DFT results

Formula & Symmetry & Case & Method & Energy ħω of the lower of the two H modes transverse to the diffusion path (frozen lattice) [meV] & Energy ħω of the higher of the two H modes transverse to the diffusion path (frozen lattice) [meV] \\
\hline
cubic zirconium nitride & Fm3̄m & migration of the H interstitial, H surrounded by 2 Zr and 2 N at the rate-determining saddle point for three-dimensional diffusion & r²SCAN & 123 & 332 \\